Computed values

r2SCAN+U predicts that Ba₇BiO₄₈W₁₆ [P1, no. 1] has a density of 7.26 g/cm³ and an energy above competing phases of 94 meV/atom.

DFT-r2SCAN gives B2 FeRh [Pm-3m] a density of 9.84 g/cm³, an energy above competing phases of -32 meV/atom, a cohesive energy of 5.29 eV/atom and a states at Fermi level of 0.86 per eV per atom.

r2SCAN+rVV10 gives AlAsGa₂Te₃ [Cm, no. 8] a density of 5.21 g/cm³, an energy above competing phases of 23 meV/atom and a cohesive energy of 3.34 eV/atom.

DFT-PBEsol gives CoGa₅Zr [P4/mmm, no. 123] a density of 7.58 g/cm³, an energy above competing phases of -17 meV/atom and a states at Fermi level of 0.35 per eV per atom.

r2SCAN+rVV10 gives CdTe₂ [Pa3̄, no. 205] a density of 6.62 g/cm³, an energy above competing phases of 39 meV/atom and a cohesive energy of 2.42 eV/atom.

DFT-r2SCAN gives Cu₂Te₃Zr [C2/m, no. 12] a density of 6.54 g/cm³, an energy above competing phases of -38 meV/atom and a cohesive energy of 3.99 eV/atom.

DFT-r2SCAN predicts that Sc₂Te₄Zr [C2/m, no. 12] has a density of 5.72 g/cm³, an energy above competing phases of 27 meV/atom, a cohesive energy of 4.56 eV/atom and a states at Fermi level of 0.22 per eV per atom.

r2SCAN+rVV10 gives AgInTe₄Zn₂ [I4̄, no. 82] a density of 5.85 g/cm³ and a cohesive energy of 2.80 eV/atom.

DFT-r2SCAN gives AuBiSr₂ [Fm3̄m, no. 225] a density of 7.62 g/cm³, an energy above competing phases of 37 meV/atom and a cohesive energy of 3.30 eV/atom.

DFT-r2SCAN predicts that Pd₆ScSi₄ [P6̄m2, no. 187] has a density of 8.04 g/cm³, an energy above competing phases of 1 meV/atom, a cohesive energy of 5.06 eV/atom and a states at Fermi level of 0.36 per eV per atom.

r2SCAN+U gives AlO₈VW₂ [P2/c, no. 13] a density of 7.74 g/cm³.

r2SCAN+U+rVV10 gives W2O5 [P2/m] a density of 7.94 g/cm³, an energy above competing phases of 57 meV/atom and a states at Fermi level of 0.13 per eV per atom.